Simulation summary

| crystal | space group | theory | result | experimental value |
|---|---|---|---|---|
| D022 VPt<sub>3</sub> | - | DFT (r2SCAN) | max. atomic-sphere spin moment m<sub>s</sub> 1.36 Bohr magnetons | VPt3 (phase not stated): ordered moment = 1 μB (for V, 1.7 K, atomically ordered) |
| AmBrCl | Pnma | r2SCAN+rVV10 | V<sub>zz</sub>(Br) -5.34 ×10²¹ V/m²; bromine electric field gradient (EFG) asymmetry parameter 0.05; size of the Br NMR quadrupolar coupling C<sub>Q</sub> 39.9 MHz; frequency of the uppermost Br NQR line 19.9 MHz; V<sub>zz</sub>(Cl) 2.64 ×10²¹ V/m²; chlorine electric field gradient (EFG) asymmetry parameter 0.14 | - |
| trigonal Eu<sub>2</sub>ZnVO<sub>2</sub>Se<sub>2</sub> | P3m1 | DFT (r2SCAN) | Zn–O nearest-neighbor distance 1.89 Å; V–O nearest-neighbor distance 1.91 Å; Eu–O nearest-neighbor distance 2.37 Å; Zn–Se nearest-neighbor distance 2.48 Å; V–Se nearest-neighbor distance 2.57 Å | - |
| NbO(N2H6)F5·H2O | Pnma | r2SCAN+rVV10 | V<sub>zz</sub>(N) 8.46 ×10²¹ V/m²; nitrogen electric field gradient (EFG) asymmetry parameter 0.12; size of the N NMR quadrupolar coupling C<sub>Q</sub> 4.18 MHz; frequency of the uppermost N NQR line 3.26 MHz; V<sub>zz</sub>(Nb) -2.41 ×10²¹ V/m²; niobium electric field gradient (EFG) asymmetry parameter 0.77 | - |
| Rb2RuO4 | Pnma | hybrid DFT (HSE06) | calculated E<sub>g</sub> 2.69 eV | - |
| triclinic K<sub>2</sub>BaPu<sub>3</sub>O<sub>12</sub> | P-1 | r2SCAN shifted to the HSE06 gap | direct-transition absorption onset at α = 1 × 10⁴ cm⁻¹ 2.78 eV; calculated onset–gap separation (E<sub>onset</sub> − E<sub>gap</sub>) 0.03 eV; direct-transition absorption onset at α = 10 × 10⁴ cm⁻¹ 3.71 eV; α at 589 nm (direct transitions only) 0.00 per μm; ideal solar cell efficiency for a 0.5 μm thick absorber with direct absorption only 7.3 % | - |
| orthorhombic Li<sub>3</sub>NbSe<sub>4</sub> | Pmn2<sub>1</sub> | r2SCAN+rVV10 | per-atom electron population of the occupied Nb(4d) states 3.8; per-atom electron population of the occupied Se(4p) states 4.8; VBM-referenced center of mass of the occupied Se 4p partial DOS -1.47 eV | - |
| Na3LiNp2S6 | C2/m | hybrid DFT (HSE06) | calculated minimum vertical gap between the valence and conduction bands 2.57 eV | - |